formula, system, functional, remark, result
a-Ga-Zn-O (cation ratio Ga:Zn = 2:1), "14 O atoms (those within 4 Å of the defect) at an O vacancy (charge 0; the missing O was bonded to 3 Ga; nearest metals Ga at 1.4 Å, Ga at 1.6 Å, Ga at 2.3 Å, Zn at 3.2 Å and Ga at 3.3 Å)", r²SCAN, not checked against measurements; a learned potential made the glass, initial-state contribution to the mean oxygen 1s binding-energy shift from the same atoms in the absence of the defect 0.03 eV
amorphous HfO2 on amorphous In3GaZn2O8, model's 36 O atoms bonded to three Hf in the amorphous HfO2 in a stack, PBEsol on HSE06 geometries, atoms' shifts narrowly missed their lab check; one small model of the interface; includes this model's interface dipole, mean initial-state O 1s binding energy shift relative to the average in the amorphous In3GaZn2O8 interior -0.33 eV; min. initial-state O 1s CLS (vs. a-In3GaZn2O8 interior average) -1.17 eV; highest initial-state contribution to the oxygen 1s binding-energy shift relative to the mean line inside the a-In3GaZn2O8 -0.03 eV
a-InGaZnO4 model prepared by cooling at 270 K/ps, "14 O atoms (those within 4 Å of the defect) at an O vacancy holding one H (charge +1; as H on metal; the missing O was bonded to 2 In and 2 Zn; nearest metals Zn at 2.0 Å, Zn at 2.0 Å, In at 2.1 Å, Zn at 3.2 Å and Ga at 3.3 Å)", r²SCAN, "not checked against measurements; a learned potential made the glass; includes a lasting rearrangement of the glass; without the cell's charged background, about 0.2 eV higher per unit of positive charge", initial-state contribution to the mean oxygen 1s binding-energy shift from the same atoms in the absence of the defect -0.02 eV
(100)-oriented orthorhombic HfO2 on amorphous Al2O3, model's 20 O atoms bonded to two Hf and one Al in the orthorhombic HfO2 in a stack, PBEsol on HSE06 geometries, atoms' shifts narrowly missed their lab check; one small model of the interface, mean initial-state O 1s binding-energy shift (relative to the mean line inside the orthorhombic HfO2) -0.28 eV; lowest initial-state O 1s binding-energy shift (relative to the mean line inside the orthorhombic HfO2) -0.68 eV; highest initial-state O 1s binding-energy shift (relative to the mean line inside the orthorhombic HfO2) 0.17 eV
TaN(001)/a-SiO2/TaN(001) stack with 4.0 extra O atoms per nm², model's 20 O atoms bonded to one Si and one Ta in the amorphous SiO2 in a stack, PBEsol on r2SCAN geometries, atoms' shifts narrowly missed their lab check; one small model of the interface; the shift's zero is unsure by a few tenths of an eV, "mean initial-state ΔE_B(O 1s) relative to the mean E_B at 3–5.5 Å from the metal in amorphous SiO2 -0.04 eV; lowest O 1s binding energy shift in the initial-state approximation, relative to the average binding energy in amorphous SiO2 at 3–5.5 Å from the metal -0.35 eV; highest O 1s binding energy shift in the initial-state approximation, relative to the average binding energy in amorphous SiO2 at 3–5.5 Å from the metal 0.42 eV"
amorphous In-Ga-Zn oxide (In:Ga:Zn = 3:1:2), "96 O atoms, defect-free, quenched sample 1", r²SCAN, not checked against measurements; a learned potential made the glass, "mean O 1s core-level binding-energy shift in the initial-state approximation for the 3 sites coordinated by 3 In and 1 Ga, referenced to the mean of all O sites -0.08 eV; mean O 1s core-level binding-energy shift in the initial-state approximation for the 21 sites coordinated by 3 In and 1 Zn, referenced to the mean of all O sites 0.08 eV; site-averaged O 1s binding energy shift ΔE_B neglecting final-state effects for the 6 atoms with a first coordination shell of 4 In, relative to the overall O average 0.03 eV; mean O 1s core-level binding-energy shift in the initial-state approximation for the 3 sites coordinated by 1 In and 2 Ga, referenced to the mean of all O sites 0.46 eV; average initial-state O 1s binding energy shift of the 8 atoms coordinated by 1 In, 1 Ga and 1 Zn relative to the overall O average -0.14 eV; average initial-state O 1s binding energy shift of the 7 atoms coordinated by 1 In, 1 Ga and 2 Zn relative to the overall O average 0.25 eV"
a-Ga-Zn-O (cation ratio Ga:Zn = 1:2), "11 O atoms (those within 4 Å of the defect) at an O vacancy (charge 0; the missing O was bonded to 4 Zn; nearest metals Zn at 1.5 Å, Zn at 1.5 Å, Zn at 1.8 Å, Ga at 2.9 Å and Zn at 3.0 Å)", r²SCAN, not checked against measurements; a learned potential made the glass, initial-state contribution to the mean oxygen 1s binding-energy shift from the same atoms in the absence of the defect -0.10 eV
a-In-Ga-O (cation ratio In:Ga = 1:2), "12 O atoms (those within 4 Å of the defect) at an O vacancy holding one H (charge +1; as H on metal; the missing O was bonded to 4 Ga; nearest metals Ga at 1.8 Å, Ga at 2.0 Å, Ga at 2.2 Å, Ga at 2.2 Å and Ga at 3.3 Å)", r²SCAN, "not checked against measurements; a learned potential made the glass; without the cell's charged background, about 0.2 eV higher per unit of positive charge", initial-state contribution to the mean oxygen 1s binding-energy shift from the same atoms in the absence of the defect 0.20 eV
a-Al2O3/a-InGaZnO4 stack, model's 2 O atoms bonded to two In and one Al in the amorphous InGaZnO4 in a stack, PBEsol on HSE06 geometries, atoms' shifts narrowly missed their lab check; one small model of the interface, mean initial-state O 1s binding energy shift relative to the average in the amorphous InGaZnO4 interior -1.06 eV; min. initial-state O 1s CLS (vs. a-InGaZnO4 interior average) -1.48 eV; highest initial-state contribution to the oxygen 1s binding-energy shift relative to the mean line inside the a-InGaZnO4 -0.64 eV
a-InGaZnO (In:Ga:Zn = 1:3:2), "96 O atoms, melt-quench model no. 1, without defects", r²SCAN, not checked against measurements; a learned potential made the glass, "mean O 1s core-level binding-energy shift in the initial-state approximation for the 9 sites coordinated by 1 In and 2 Ga, referenced to the mean of all O sites 0.04 eV; average initial-state O 1s binding energy shift of the 13 atoms coordinated by 1 In, 1 Ga and 1 Zn relative to the overall O average -0.17 eV; average initial-state O 1s binding energy shift of the 4 atoms coordinated by 1 In, 1 Ga and 2 Zn relative to the overall O average 0.08 eV; mean O 1s core-level binding-energy shift in the initial-state approximation for the 5 sites coordinated by 1 In and 3 Zn, referenced to the mean of all O sites -0.05 eV"
amorphous HfO2 between W(110) electrodes with 6.2 more O per nm², model's 32 O atoms bonded to four Hf in the amorphous HfO2 in a stack, PBEsol on r2SCAN geometries, "atoms' shifts narrowly missed their lab check; one small model of the interface; the stack has a lower, rebuilt form; the shift's zero is unsure by a few tenths of an eV", "mean initial-state ΔE_B(O 1s) relative to the mean E_B at 3–5.5 Å from the metal in amorphous HfO2 0.19 eV; lowest O 1s binding energy shift in the initial-state approximation, relative to the average binding energy in amorphous HfO2 at 3–5.5 Å from the metal -0.27 eV; highest O 1s binding energy shift in the initial-state approximation, relative to the average binding energy in amorphous HfO2 at 3–5.5 Å from the metal 0.54 eV"
a-In-Zn-O (cation ratio In:Zn = 1:3), "13 O atoms (those within 4 Å of the defect) at an O vacancy (charge 0; the missing O was bonded to 2 In and 2 Zn; nearest metals Zn at 1.5 Å, In at 1.9 Å, In at 2.4 Å, Zn at 2.6 Å and Zn at 3.0 Å)", r²SCAN, not checked against measurements; a learned potential made the glass; it may ionize in a larger cell; includes a lasting rearrangement of the glass, initial-state contribution to the mean oxygen 1s binding-energy shift from the same atoms in the absence of the defect 0.00 eV
amorphous In-Ga-Zn oxide (In:Ga:Zn = 3:2:1), "12 O atoms (those within 4 Å of the defect) at interstitial H (charge -1; as H on metal; nearest metals Ga at 1.6 Å, In at 2.5 Å, In at 2.7 Å, Ga at 3.2 Å and Ga at 3.3 Å)", r²SCAN, "not checked against measurements; a learned potential made the glass; usually not the lowest form at this charge; includes a lasting rearrangement of the glass; without the cell's charged background, about 0.2 eV higher per unit of positive charge", initial-state contribution to the mean oxygen 1s binding-energy shift from the same atoms in the absence of the defect 0.00 eV
SiO2 on diamond(111), model's 30 O atoms bonded to two Si in the amorphous SiO2 in a stack, PBEsol on HSE06 geometries, atoms' shifts narrowly missed their lab check; one small model of the interface, mean initial-state O 1s binding energy shift relative to the average in the amorphous SiO2 interior 0.06 eV; min. initial-state O 1s CLS (vs. a-SiO2 interior average) -0.36 eV; highest initial-state contribution to the oxygen 1s binding-energy shift relative to the mean line inside the a-SiO2 0.32 eV
amorphous In-Ga-Zn oxide (In:Ga:Zn = 1:1:2), "18 non-hydroxyl O atoms (those within 4 Å of the defect) at an O vacancy holding two H (charge +2; as one H on metal and a hydroxyl; the missing O was bonded to 1 In, 1 Ga and 2 Zn; nearest metals In at 2.0 Å, Zn at 2.2 Å, Zn at 2.4 Å, Ga at 2.6 Å and Zn at 3.5 Å)", r²SCAN, "not checked against measurements; a learned potential made the glass; includes a lasting rearrangement of the glass; without the cell's charged background, about 0.2 eV higher per unit of positive charge", initial-state contribution to the mean oxygen 1s binding-energy shift from the same atoms in the absence of the defect 0.02 eV
a-InGaZnO (In:Ga:Zn = 2:2:1), "11 non-hydroxyl O atoms (those within 4 Å of the defect) at interstitial H (charge -1; as a hydroxyl; nearest metals In at 2.5 Å, In at 2.7 Å, Ga at 2.8 Å, In at 2.8 Å and In at 2.9 Å)", r²SCAN, "not checked against measurements; a learned potential made the glass; metals trap two of the electrons, and in HSE06 such forms are almost never as stable as charge +1; without the cell's charged background, about 0.2 eV higher per unit of positive charge", initial-state contribution to the mean oxygen 1s binding-energy shift from the same atoms in the absence of the defect -0.13 eV